When Li3Tl2KI3Br3 (Cm, monoclinic) is calculated with PBEsol, the mean distance from Tl to its 6 nearest neighbours is 3.332 Å and the mean distance from K to its 6 nearest neighbours is 3.327 Å.